Simulation summary

| Crystal | Space group | Case | Method | Remark | Result |
|---|---|---|---|---|---|
| monoclinic zirconium dioxide | P2_1/c, No. 14 | pair made of substitutional Sr on the Zr site and substitutional Ta on the Zr site, charge 0, spin 1/2, about C1 symmetry, nucleus: Ta with 7 O at 1.86 to 2.26 Å, part of the defect, 3.92 Å from the atom with the most spin | PBEsol on HSE06 geometries | this charge is never the stable one | Voronoi spin population of the atom 0.000 electrons |
| monoclinic HfO2 | P21/c | Sc on Hf's site next to a vacancy of O, on the O site with 4 Hf neighbours at a mean 2.20 Å, net spin 1 μB at charge 0 and 0 μB at charge -1, in a metastable form at charge 0 | DD-r2SCAN | - | ε(0/-) − Ev 4.51 eV; Ec − ε(0/-) 2.07 eV |
| amorphous indium-gallium oxide (1:2 In:Ga) | - | Ga atom (bonded to 4 O; 3.72 Å from the defect) at interstitial H (charge +1; as a hydroxyl; nearest metals Ga at 2.6 Å, Ga at 2.6 Å, Ga at 2.7 Å, Ga at 3.1 Å and In at 3.3 Å) | LAK on r2SCAN geometries | such values missed their lab check; a learned potential made the glass; includes a lasting rearrangement of the glass; the sign means little, as η is near 1 | ⁷¹Ga C_Q -24.4 MHz |
| bare InAs(110) surface | - | surface As atom (bonded to 3 In, and to Si of the adsorbate; 0.4 Å below the adsorbate-free surface's top heavy atom) beside the adsorbed product of the step SiH3(NiPr2) → SiH3* + NiPr2*, adsorbate coverage of 0.64 per nm² | HSE06 ΔSCF on r2SCAN+rVV10 geometries | its lab check passed, but had no case like this; the product may have lower forms | As 3d5/2 BE shift from the substrate signal 0.36 eV |
| near-interface N_O in the SiO2/Si3N4 system | - | 1.4 Å from interface 2 in a-SiO2, coordinated by 2 Si | TASK | one site in one model; the same calculation in HSE06 missed its lab check | effective U for charge state 0 1.32 eV |
| third transition state in the aqueous cleavage of the Si-N bond of Si(CH2SiH3)(OH)2-NHSiH3 (a cluster model of SiCN) by HO2⁻ (keeping its O-O bond) | - | 3 further explicit waters, etchant at 1 mol/L, associative path; at this point: Si-N breaks and H transfer | B3LYP-D4/C-PCM | - | Si–N distance to the leaving group 2.127 Å; abs(ν_imag) 562 cm⁻¹ |
| Ti:HfO2 in the non-polar Pbcn phase, 6.25% Ti on cation sites | - | lattice-matched to the polar phase's (001) plane under 0% biaxial strain, own minimum-energy orientation, cation disorder from a single Hf30Ti2O64 SQS | DFT-LDA | not checked against measurements | theoretical energy band gap (counting any defect levels) 3.5 eV |
| reaction of the F⁻ anion with VO(OH)2–OVO(OH)2 (model compound for V2O5) that cleaves the V–O linkage in water | - | microsolvated by 3 extra waters, 1 mol/L etchant, metal binds the entering ligand first | LC-ωPBE-D3(BJ)/SMD//B3LYP-D4 | this method missed its lab check; a structure keeps a stray imaginary mode; includes the metal's uptake of water; the metal may hold too few waters; forms with a further bridge, which can be much lower, were left out | Gibbs free energy of the reactant complex relative to the separated reactants at 25 °C 3.8 kJ mol⁻¹ |